Calculated properties

| crystal | case | functional | remark | ¹⁷O isotropic hyperfine coupling constant [MHz] | smallest-magnitude principal value of the ¹⁷O hyperfine tensor [MHz] | intermediate-magnitude principal value of the ¹⁷O hyperfine tensor [MHz] | principal ¹⁷O hyperfine coupling constant of largest magnitude [MHz] |
|---|---|---|---|---|---|---|---|
| low-density amorphous InGaZnO4 (5.24 g/cm³) | O atom (neighbours Ga at 1.80 Å (which has 2 O), Ga at 1.86 Å (4 O), Zn at 2.04 Å (4 O); 3.03 Å from the defect) at an O vacancy holding one H (charge 0; as H on metal; the missing O was bonded to 2 Ga and 1 Zn; nearest metals Ga at 2.1 Å, Ga at 2.5 Å, Zn at 2.7 Å, Ga at 3.4 Å and In at 3.4 Å) | LAK on r²SCAN geometries | not checked against measurements; a learned potential made the glass; this form is never the stable one in HSE06 | -56.5 | -40.3 | -41.0 | -88.2 |